First-principles data

Q: What does r2SCAN+U, at the ground state's structure give for LiLu3O5 in C2 (site: Lu1)?
A: The estimated energy gap from the Eu²⁺ 5d level to the bottom of the conduction band is 0.05 eV.